Simulation summary

LuPt8 (I4/mmm), (301) surface | r2SCAN meta-GGA | work function: 5.1 eV
NbV (#221), (110) facet | r2SCAN meta-GGA | work function: 4.5 eV
LaNi₂Cu₂Al (#65), (100) facet, spin polarisation off | r2SCAN meta-GGA | work function: 3.8 eV
Ti2NbSi (Cmcm), (130) surface | r2SCAN meta-GGA | work function: 4.3 eV
Ag₈In₃ (#12), (111) facet | r2SCAN meta-GGA | work function: 4.2 eV
CeNi2As2 (P4/nmm), (102) surface | r2SCAN meta-GGA | work function: 3.9 eV
Ca₃YPt₄ (#139), (104) facet | r2SCAN meta-GGA | work function: 2.9 eV
eta2-CuAl, (313̄) facet | r2SCAN+rVV10 | work function: 4.7 eV
L10 VPt, (101) facet | r2SCAN meta-GGA | work function: 4.7 eV
YPd₂Ge (#62), (101) facet | r2SCAN meta-GGA | work function: 3.2 eV
Co2FePb (Fm-3m), (111) surface | r2SCAN meta-GGA | work function: 3.8 eV
Ti2V2C3 (C2/m), (101) surface | r2SCAN+rVV10 | work function: 4.1 eV